DFT results

With PBEsol, we obtain for Ga2 In1 P3 (C222₁, no. 20) (remark: without LO-TO splitting) a highest optical phonon frequency at Γ of 374 cm-1.

With HSE06, we obtain for Cd2Zn (C2/m) a calculated electronic band gap of 0.0 eV.

Calculations on La1 Nb1 O8 Si2 (I4̄m2, no. 119) with r2SCAN yield a formation enthalpy of -3.0 eV/atom.

Calculations on Hf1 Mo4 Sc1 (F4̄3m, no. 216) (at 2.5 GPa) with PBEsol yield an average volume per atom of 17 Å³/atom.

With Stillinger-Weber (force field), we obtain for ordered Hg₀.₄Zn₀.₆S (R3m, no. 160) a bulk elastic modulus of 87 GPa.

Calculations on Fr2 I6 In1 Y1 (Fm3̄m, no. 225) with HSE06 yield an average volume per atom of 52 Å³/atom.

With SCAN, we obtain for Ir1 Sr2 Zn1 (Amm2, no. 38) (remark: doubtful: it includes the strain energy of another functional's geometry) a formation enthalpy of -0.3 eV/atom.

With PBEsol, we obtain for Ag1 In1 O4 Sn1 (I4̄, no. 82) a bulk elastic modulus of 48 GPa.